[LAK] 1T-tantalum disulfide, substitutional iodine on the sulfur site (I_S), 25% I doping: N(E) within ~0.4 eV of EF = 0.503 states/eV per atom
[PBEsol] Mn-Fe-Pt-Ni compound Mn2Fe3Pt2Ni3 (space group P4mm), (110) surface, film 7.3 angstroms in thickness (remark: not the ground state): E_surf = 2.30 J/m^2
[PBEsol] marcasite-type cobalt diselenide, substitutional nickel on the cobalt site (Ni_Co), on 1 of 8 sublattice sites: N(E) within ~0.4 eV of EF = 0.701 states/eV per atom
[r²SCAN] L1₂-ordered Pt3Ag, substitutional iridium on the silver site (Ir_Ag), on 1 of 8 sublattice sites: lattice parameter a = 3.961 Å, ⟨d⟩ from the doped site to its 12 NNs = 2.766 Å, ΔV/V (per-atom volumes) = -0.474 %
[GAM] Sr2CN2F2 (space group P-3m1), (11-20) surface, film 10.0 angstroms in thickness: electron affinity = 1.18 eV
[r²SCAN] indium gallium arsenide (In4GaAs5) (space group I-4), neutral vacant arsenic site (Vac_As) (next to 4 In), 40-site supercell, all Δμ = 0 relative to the elemental phases: energy of formation = 3.00 eV
[PET-OMat-S (machine-learned potential)] Sr-Ni-Pd-Sn compound Sr2Ni2Pd4Sn (space group C2): formation enthalpy = -0.38 eV/atom
[PBEsol] AgP2VS6, ultrathin sheet (remark: not the ground state): formation enthalpy = -0.41 eV/atom
[PBEsol] CuAsTe3 (space group Cmc21), (110) surface, film 12.4 angstroms in thickness: work function φ = 4.60 eV
[r²SCAN] zinc germanate (Zn2GeO4) (space group R-3), neutral vacant oxygen site (Vac_O) (site 3 of 4), 42-site supercell, all Δμ = 0 relative to the elemental phases: energy of formation = 4.04 eV
[PBEsol] Pd-Au compound PdAu2 (space group R-3m), (11-20) surface, film 5.7 angstroms in thickness: work function φ = 5.13 eV
[HSE12s] calcium orthostannate (Ca2SnO4) (space group Pbam), (100) surface, film 8.6 angstroms in thickness: ionization potential (IP) = 6.80 eV
[PBEsol] Ta-Mo-Pt compound TaMo5Pt10 (space group Immm): average volume per atom = 15.1 Å³/atom
[HSE06] Sc3SiSe, film with its surfaces parallel to the (100) planes, ≈15-Å-thick layer with the outermost Sc substituted by Fe, indices in the ordered crystal's lattice basis: net magnetic moment μ = 0.04 μB/atom
[HISS] zirconium nickel germanide (Zr2NiGe2) (space group C2/m): N(E) within ~0.4 eV of EF = 0.342 states/eV per atom
[r²SCAN] AuGa2Se4 (space group P-42m), Si substituting for Ga, 1 in 8: substitution energy = 0.24 eV
[SevenNet-0 (machine-learned potential)] GaNbO4 (space group Pnc2), (010) surface, 9.3 Å film: E_surf = 1.10 J/m^2
[r²SCAN] barium vanadium oxide (Ba2V3O9) (space group P21), substitutional bismuth on the vanadium site (Bi_V) (site 3 of 3), on 1 of 6 sublattice sites (remark: doubtful): maximum site-projected spin moment = 0.000 μB
[r²SCAN+rVV10] Pt-Au-Zn compound PtAu2Zn (space group P4mm) (remark: doubtful: it includes the strain energy of another functional's geometry): formation enthalpy = -0.23 eV/atom
[MACE-MPA-0 (machine-learned potential)] scandium lead bismuth oxide (ScPb2BiO6) (space group P21/c), (010) surface, film 5.8 angstroms in thickness: E_surf = 0.56 J/m^2
[rVV10] VB2F8 (space group C2/m), O substituting for F (site 3 of 3), 3.12% O: net spin magnetisation per cell = 11 μB, maximum site-projected spin moment = 2.406 μB
[r²SCAN] Ca-La-Pd-Cu compound CaLaPdCu (space group F-43m), substitutional barium on the lanthanum site (Ba_La), on 1 of 8 sublattice sites: N(E) within ~0.4 eV of EF = 0.609 states/eV per atom
[r²SCAN] In4NP2As (space group Cm), (010) surface, film 6.0 angstroms in thickness: calculated direct band gap = 1.057 eV
[rev-vdW-DF2] Sr-Al-Sn compound Sr3Al2Sn2 (space group Immm), (100) surface, film 11.1 angstroms in thickness (remark: doubtful: it includes the strain energy of another functional's geometry): E_surf = 0.90 J/m^2
[r²SCAN] Ta-Mo-Ni-Al compound TaMoNiAl (space group F-43m), (110) surface, film 10.8 angstroms in thickness: N(E) within ~0.2 eV of EF = 0.721 states/eV per atom
[r²SCAN] MgRh2NiC (space group P4/mmm), Ru substituting for Rh, 1 in 12: substitution energy = 0.72 eV
[PBEsol] platinum nickel phosphide (Pt5NiP) (space group P4/mmm), substitutional arsenic on the phosphorus site (As_P), on 1 of 4 sublattice sites (remark: doubtful): ΔV/V (per-atom volumes) = 1.259 %
[r²SCAN] Cr-Pt-Cu compound Cr2Pt9Cu (space group P4/mmm), substitutional titanium on the chromium site (Ti_Cr), on 1 of 8 sublattice sites: N(E) within ~0.4 eV of EF = 0.985 states/eV per atom, spin polarization near the Fermi level = 30.52 %, net spin magnetisation per cell = 21.54 μB, maximum site-projected spin moment = 3.183 μB
[PBEsol] Y4Ga3Au (space group Cm) (remark: doubtful: the cell and its end members may not have kept one structure): energy of mixing ΔE_mix (reference states: YGa and YAu, both in space group Cmcm) = 34.25 meV/atom
[r²SCAN] Ba2MgAu3Ge4 (space group P-4m2), Bi substituting for Ge (site 1 of 3), 1 in 16: lattice parameter a = 4.596 Å, lattice parameter c = 11.10 Å, ⟨d⟩ from the doped site to its 4 NNs = 2.860 Å, ΔV/V (per-atom volumes) = 1.673 %
[HSEsol] Sr-Mg-Pd compound SrMg2Pd (space group Cmcm), neutral hydrogen interstitial (H_i), 32 atoms per supercell: N(E) within ~0.4 eV of EF = 0.456 states/eV per atom
[r²SCAN] SrLaAgS2Te (space group Cmcm), neutral sulfur on the silver site (S_Ag), 36-site supercell, all Δμ = 0 relative to the elemental phases: energy of formation = 1.60 eV